| crystal | functional | remark | 0 K thermochemical limit for the reaction [eV] |
|---|---|---|---|
| gas-phase dissociative ionization e⁻ + Zr(NH2)(NMe2) → Zr(NMe2) + NH2⁺ + 2 e⁻ | CCSD(T)//ωB97X-D3(BJ) | not checked against measurements; a ground state's spin is unsure | 15.33 |